Computed values

When the (010) surface of In-Au-Sn compound In2Au2Sn (P2_1/m, #11) (slab thickness = 9.4 Å) is calculated with r2SCAN, the mean distance to the nearest neighbour is 2.782 Å, the distance between the film's outermost nuclei is 7.600 Å and the shortest distance between two atoms is 2.712 Å.

We ran mBEEF on Cd_Al in Nb-Ru-Al compound NbRuAl2 (P4/mmm, #123) (x_Cd = 12.5%) and found that its density of states within about 0.4 eV of the Fermi level is 0.544 states/eV per atom.

When the (11-20) surface of potassium rhodium selenide (KRhSe2) (R3m, #160) (slab thickness = 3.8 Å) is calculated with WC (remark: doubtful: it includes the strain energy of another functional's geometry), the surface energy is 0.61 J/m².

When the (10-10) surface of Ti-Nb-Ni-Zn compound TiNbNi2Zn2 (P-3m1, #164) (slab thickness = 14.7 Å) is calculated with r2SCAN, the density of states within about 0.2 eV of the Fermi level is 0.685 states/eV per atom.

We ran r2SCAN on V_Ta⁰ in tantalum rhodium carbide (Ta2RhC) (R-3m, #166) (28-atom simulation cell, with respect to the elemental phases) and found that its formation energy is 3.45 eV.

We ran TM on the (110) surface of barium oxide (Ba3O2) (I4_1md, #109) (slab thickness = 10.9 Å) and found that its work function is 2.10 eV.

We ran HSEsol on a 2D sheet of AtBrMg (C2/m, #12) (1L) and found that its calculated band gap is 3.90 eV.

When Ti2S2SeTe (Pm) is calculated with rVV10, the volume is 22.9 Å³ per atom.